DFT results

PBE gives HfNb3Si4 (Pm, no. 6) a ⟨d⟩ from the Nb site to its 7 NNs of 2.677 Å.